Calculated properties

RuIrCo (#107), In-on-Ru substitution (In_Ru), 1 in 9 by r2SCAN (remark: doubtful) → total magnetic moment per cell 19.34 μ_B
SrAl2S4 (#66), neutral Sr antisite on the Al site (Sr_Al), 28-atom cell by HSE06 (remark: doubtful) → total magnetic moment per cell 0.000 μ_B, maximum local spin moment 0.000 μ_B
Ba2RuInO6 (#225), P-on-O substitution (P_O), 1 in 18 by r2SCAN (remark: not the ground state) → total magnetic moment per cell 8 μ_B, maximum local spin moment 1.734 μ_B
pyrite-type MgO2, Pt-on-Mg substitution (Pt_Mg), 25% Pt by TASK → total magnetic moment per cell 2.015 μ_B, maximum local spin moment 0.325 μ_B
Bi3SbSTe5 (#8), neutral Bi antisite on the Te site (Bi_Te) (site 2 of 5), 30-atom cell by LDA (remark: doubtful) → total magnetic moment per cell 0.000 μ_B, maximum local spin moment 0.000 μ_B
Mg3CdZn4S8 (#8), Sb-on-Mg substitution (Sb_Mg) (site 2 of 3), 1 in 6 by r2SCAN → total magnetic moment per cell 1 μ_B, maximum local spin moment 0.316 μ_B
CaIn2O4 (#63), P-on-O substitution (P_O) (next to 2 Ca and 3 In), 1 in 16 by r2SCAN → total magnetic moment per cell 1 μ_B, maximum local spin moment 0.404 μ_B
Hf3ZrO8 (#121), Nb-on-Hf substitution (Nb_Hf) (site 2 of 2), 1 in 12 by PBEsol → total magnetic moment per cell 1 μ_B
Rb2Ag2GeS4 (C2/c), P substituting for S (site 2 of 2), 1 in 16 by LDA → total magnetic moment per cell 1 μ_B, maximum local spin moment 0.559 μ_B
NaBiZr2O6 (C2/m), neutral Na interstitial, 30-atom cell by AM05 → total magnetic moment per cell 1 μ_B, maximum local spin moment 0.427 μ_B
Li3BiO4 (#13), F-on-O substitution (F_O) (6-fold site), 12.5% F by PBEsol+D3(BJ) (remark: doubtful: the moment doesn't fit the electron count, so bands are partly filled on this k-mesh) → total magnetic moment per cell 0.820 μ_B, maximum local spin moment 0.168 μ_B
orthorhombic LaTaO4, Ce-on-Ta substitution (Ce_Ta), 1 in 4 by PBEsol → total magnetic moment per cell 1 μ_B, maximum local spin moment 0.397 μ_B